## CdGe2As2 (#166)
HSE12s results
DOS within ~0.2 eV of EF: 0.234 states/eV per atom

## NbNi5 (#65)
HSE03 results
remark: doubtful: the average over energy may be far from the value at the Fermi level itself, and can even change the other way
DOS within ~0.2 eV of EF: 0.523 states/eV per atom

## LaMo2Si2C (#123)
DFT (LDA) results
DOS within ~0.2 eV of EF: 0.487 states/eV per atom

## Sc2GeTe (#194)
DFT (LDA) results
DOS within ~0.2 eV of EF: 0.232 states/eV per atom